an isolated N⁰–Os⁰ atom pair (lowest electronic state found, relative to the separated-atom limit) was studied in scalar-relativistic MP2 (remark: not checked against measurements; lacks spin-orbit coupling, which matters here), where its two-body interaction energy at 1.4 Å separation equals -4.687 eV and its two-body interaction energy at 1.5 Å separation equals -6.165 eV.

the aqueous reaction H3PO4 + Ti(OH)3(OSi(OH)3) → Ti(OH)3(OP(O)(OH)2) + Si(OH)4 (undissociated molecules at 1 mol/L in pure water, no explicit solvent) was studied in ωB97M-V/C-PCM//B3LYP-D4 (remark: checked against only a few measurements), where its ΔG_rxn at 25 °C equals -2.3 kJ/mol.

gaseous MoCp(allyl)(CO)⁻ (doublet, anion of: (allyl)(carbonyl)(cyclopentadienyl)molybdenum) was studied in ωB97X-D3(BJ), where its Hirshfeld spin population on the allyl ligand equals 0.06 and its sum of Hirshfeld spin populations on C and O of the carbonyl ligand equals 0.06.

A Zn atom (in C2H5Zn; bonded to C, and to Ge of the surface) of reacted ZnEt2 (split into C2H5Zn (on Ge) and C2H5 (on Ge)) on Ge(100)-p(2×2) (clean, buckled dimers) (adsorbed at an areal density of 0.78/nm²) was studied in r2SCAN+rVV10 (remark: other products may be lower), where its Zn–C bond length equals 1.94 Å, its length of the Zn-Ge bond to the substrate equals 2.36 Å and its vertical position with respect to the top non-H surface atom prior to adsorption equals 1.5 Å.